Calculated properties

InGa3As3Bi [#160] | MACE-MPA-0 (machine-learned potential) | volume 27.1 Å³/atom